Crystal & Space group & Functional & Bulk modulus K [GPa] \\
\hline
ordered In₀.₂₅Ga₀.₇₅Sb & P4̄m2, #115 & PBEsol & 49 \\